Crystal; Case; Method; Remark; Result
decomposition of adsorbed Hf(HBr)NBr to adsorbed HfNBr and adsorbed HBr on Hf/N-terminated HfN(100); -; harmonic transition-state theory on optB88-vdW//rev-vdW-DF2; "the same calculation in rev-vdW-DF2 missed its lab check on barriers; the program warned about an electronic state; freeing the products takes more than this barrier; a reactant or product has no intact minimum; further bonds break past the saddle"; "log10(kf/s⁻¹) at 200 °C 9.9; log10(kf/s⁻¹) at 300 °C 10.4; log10(kf/s⁻¹) at 400 °C 10.8"
cyclo[CH2CHCHCHCHCHCHCH](ads) + O(ads) → cyclo[CCHCH2CHCHCHCHCH](ads) + OH(ads) on Cu(111); -; harmonic transition-state theory on r2SCAN+rVV10//rev-vdW-DF2; the same calculation in rev-vdW-DF2 missed its lab check on barriers; "log₁₀(k1/s⁻¹), forward step, per site with θ = 1 for each adsorbed reactant, T = 200 °C 3.4; log₁₀(k1/s⁻¹), forward step, per site with θ = 1 for each adsorbed reactant, T = 300 °C 5.1; log₁₀(k1/s⁻¹), forward step, per site with θ = 1 for each adsorbed reactant, T = 400 °C 6.3; log10 of the reverse rate constant in s⁻¹ at 300 °C, per site at unit coverages 6.2"
dissociation of adsorbed Al(CH3)BrCl into adsorbed Al(CH3)Cl and an adsorbed Br atom on Al-terminated γ-TiAl(110); -; harmonic transition-state theory on r2SCAN+rVV10//rev-vdW-DF2; "the same calculation in rev-vdW-DF2 missed its lab check on barriers; the slab's lower magnetic state isn't used"; "log10(kf/s⁻¹) at 200 °C 10.9; log10(kf/s⁻¹) at 300 °C 11.1; log10(kf/s⁻¹) at 400 °C 11.3; log10 of the reverse rate constant in s⁻¹ at 300 °C, per site at unit coverages 11.9; base-10 logarithm of the reactive sticking coefficient at 300 °C 0.0"
HI(ads) + O(ads) → OH(ads) + I(ads) on Si-terminated CoSi2(111); -; harmonic transition-state theory on RPBE//rev-vdW-DF2; -; "log₁₀(k1/s⁻¹), forward step, per site with θ = 1 for each adsorbed reactant, T = 200 °C 12.8; log₁₀(k1/s⁻¹), forward step, per site with θ = 1 for each adsorbed reactant, T = 300 °C 12.8; log₁₀(k1/s⁻¹), forward step, per site with θ = 1 for each adsorbed reactant, T = 400 °C 12.9; log10 of the reverse rate constant in s⁻¹ at 300 °C, per site at unit coverages -0.2"
dissociation of adsorbed Mo(CH2CHCH2) into adsorbed Mo(CH2CCH2) and H on Mo(111); -; harmonic transition-state theory on rev-vdW-DF2; this method missed its lab check on barriers; "log10(kf/s⁻¹) at 200 °C 5.8; log10(kf/s⁻¹) at 300 °C 7.0; log10(kf/s⁻¹) at 400 °C 7.8; log10 of the reverse rate constant in s⁻¹ at 300 °C, per site at unit coverages 5.6"
breakdown of CCHCHCHC already adsorbed on ruthenium (0001) into CHCHC* and CHC*; -; harmonic transition-state theory on optB88-vdW//rev-vdW-DF2; the same calculation in rev-vdW-DF2 missed its lab check on barriers; "log10(kf/s⁻¹) at 200 °C -5.0; log10(kf/s⁻¹) at 300 °C -1.8; log10(kf/s⁻¹) at 400 °C 0.4; log10 of the reverse rate constant in s⁻¹ at 300 °C, per site at unit coverages 3.0"
surface reaction PO(ads) → O(ads) + P(ads) on Al/Sc-terminated Al3Sc(111); -; harmonic transition-state theory on rev-vdW-DF2; "this method missed its lab check on barriers; the saddle has no imaginary mode on a rigid slab"; "log10(kf/s⁻¹) at 200 °C 10.4; log10(kf/s⁻¹) at 300 °C 10.9; log10(kf/s⁻¹) at 400 °C 11.3; log10 of the reverse rate constant in s⁻¹ at 300 °C, per site at unit coverages -6.6"
the reaction CH2N* → HCN* + H* on Si-terminated MnP-type RhSi(011) (axes b < a < c); -; harmonic transition-state theory on r2SCAN+rVV10//rev-vdW-DF2; the same calculation in rev-vdW-DF2 missed its lab check on barriers; "log10(kf/s⁻¹) at 200 °C 3.7; log10(kf/s⁻¹) at 300 °C 5.1; log10(kf/s⁻¹) at 400 °C 6.1; log10 of the reverse rate constant in s⁻¹ at 300 °C, per site at unit coverages 7.8"
loss of hydrogen from SiH2N(C(CH3)(NCH3))(CH3)* to form SiHN(C(CH3)(NCH3))(CH3)* and H* on the Si-terminated (111) facet of NiSi2; -; harmonic transition-state theory on RPBE//rev-vdW-DF2; -; "log10(kf/s⁻¹) at 200 °C 7.2; log10(kf/s⁻¹) at 300 °C 8.1; log10(kf/s⁻¹) at 400 °C 8.8; log10 of the reverse rate constant in s⁻¹ at 300 °C, per site at unit coverages 8.1"
reaction Al(iPr-amd)I* → AlI* + iPr-amd* on Al-terminated θ-CuAl2(001); iPr-amd: N,N'-diisopropylacetamidinate; harmonic transition-state theory on r2SCAN+rVV10//rev-vdW-DF2; the same calculation in rev-vdW-DF2 missed its lab check on barriers; "log10(kf/s⁻¹) at 200 °C 7.8; log10(kf/s⁻¹) at 300 °C 8.8; log10(kf/s⁻¹) at 400 °C 9.6; log10 of the reverse rate constant in s⁻¹ at 300 °C, per site at unit coverages 8.3"
SiHCH2CHCH2* dissociation to SiCH2CHCH2* + H* on the NiSi(111) surface exposing both Ni and Si; -; harmonic transition-state theory on rev-vdW-DF2; "this method missed its lab check on barriers; the surface itself rearranges; the saddle is mainly another motion than the bond's breaking"; "log10(kf/s⁻¹) at 200 °C 5.6; log10(kf/s⁻¹) at 300 °C 6.9; log10(kf/s⁻¹) at 400 °C 7.8"
reaction TiCp2* → Ti(cyclo[CCHCHCHCH])(Cp)* + H* on Al-terminated Al3Ti(110); -; harmonic transition-state theory on rev-vdW-DF2; "this method missed its lab check on barriers; a bond is so stretched that an adsorbate may be little more than its pieces; the barrier may be too low, as DFT didn't follow the whole path"; "log10(kf/s⁻¹) at 200 °C 6.6; log10(kf/s⁻¹) at 300 °C 7.7; log10(kf/s⁻¹) at 400 °C 8.4"